Compound	Symmetry	System	Method	Remark	Metastable transition level ε(+5/+4) measured from the VBM [eV]	Metastable transition level ε(+5/+4) measured down from the CBM [eV]
monoclinic HfO2	P21/c	N on O's site next to Ti on Hf's site	HSE06 hybrid DFT	the host may rearrange around N_O–Ti_Hf(+5)	0.95	4.74